First-principles data

bare InAs(110) surface, reaction N (adatom) + As (top layer) → N (top layer) + As (adatom) (incorporation of an adatom), in-plane supercell area 1.57 nm²; r2SCAN+rVV10 (remark: includes a rearrangement of the surface); q_Bader(N, top layer): -1.44 e